compound & space group & method & remark & formation energy [eV per atom] \\
\hline
2H-niobium(IV) selenide & P6$_3$/mmc, No. 194 & r2SCAN+D3(BJ) & doubtful: a label or description may not fit the structure that was computed & -1.0 \\